| crystal | case | functional | remark | result |
|---|---|---|---|---|
| amorphous SiO₂ surface with OH at an areal density of 4.1 nm⁻² | Mg atom (bonded to 4 O of the surface) of the adsorbed product of the step O-H* + O-Mg(C5H5)* → (O)2Mg* + CpH (earlier: MgCp2 binds at O-H and loses Cp as CpH), coverage = 0.69/nm2 | r²SCAN+rVV10 | one small patch, and a learned potential made the glass; the surface is metastable, as it has a lower form; the product may have lower forms | shortest bond length Mg-O (to the surface) 1.85 Å; longest bond length Mg-O (to the surface) 2.36 Å; height above the adsorbate-free surface's top heavy atom -0.6 Å |
| O at the coincidence interface of Ru(0001) with O-terminated α-quartz SiO2(0001) | minimum-energy site, areal solute density 1/0.82 nm⁻², commensurate 13:4 surface cells, θ = 13.9°, ε(SiO₂) = -0.9%, -0.9% | r²SCAN | an idealized interface, with no sites tried inside the SiO2 | shortest O-Ru distance from the solute 1.95 Å; shortest O-O distance from the solute 2.53 Å; Bader charge of the O solute -0.86 e; Voronoi volume of the O solute 13.5 Å³ |